crystal & system & method & nearest Mo neighbour distance from the Sc solute [Å] & Q_Bader(Sc solute) [e] & atomic volume of the Sc solute (Voronoi) [Å3] \\
\hline
Sc impurity at the Σ9 (114)[1-10] symmetric tilt grain boundary in body-centered cubic Mo & most favorable segregation site, 1 solute per 0.84 nm² & r²SCAN & 2.81 & 1.53 & 20.3 \\